Calculations on CaGe₂Mg (space group C2/m, #12) with DFT (r2SCAN) yield a mass per unit volume of 3.89 g/cm³, a decomposition energy (negative if stable) of 53 meV per atom, an atomization energy per atom of 3.37 eV/atom and a N(EF) of 0.22 per eV per atom.
With r2SCAN+rVV10, we obtain for InNi₃P₅ (space group P4/mbm, #127) a mass per unit volume of 5.18 g/cm³, a decomposition energy (negative if stable) of 319 meV per atom, an atomization energy per atom of 4.03 eV/atom and a N(EF) of 0.21 per eV per atom.
With DFT (r2SCAN), we obtain for Al₃C₂N (space group Cm, #8) a mass per unit volume of 2.97 g/cm³, a decomposition energy (negative if stable) of 90 meV per atom and an atomization energy per atom of 5.71 eV/atom.
Calculations on NiSb₃Ti₅ (space group P6₃/mcm, #193) with DFT (r2SCAN) yield a mass per unit volume of 7.06 g/cm³, a decomposition energy (negative if stable) of 4 meV per atom, an atomization energy per atom of 4.54 eV/atom and a N(EF) of 0.65 per eV per atom.
With r2SCAN+rVV10, we obtain for Mg3TiSe5 (space group P2/c) a mass per unit volume of 4.46 g/cm³, a decomposition energy (negative if stable) of 28 meV per atom and an atomization energy per atom of 4.04 eV/atom.
With r2SCAN+rVV10, we obtain for Au₂SbSe₃ (space group P1̄, #2) (NM calculation) a mass per unit volume of 7.88 g/cm³ and an atomization energy per atom of 3.20 eV/atom.
With DFT (r2SCAN), we obtain for TlCuCd3Zn7Co2S13 (space group Cm) a mass per unit volume of 4.75 g/cm³, a decomposition energy (negative if stable) of 45 meV per atom and an atomization energy per atom of 3.25 eV/atom.
Calculations on Y2Co2Se5 (space group C2/m) with r2SCAN+rVV10 yield a mass per unit volume of 5.89 g/cm³, a decomposition energy (negative if stable) of 139 meV per atom, an atomization energy per atom of 4.79 eV/atom and a N(EF) of 0.08 per eV per atom.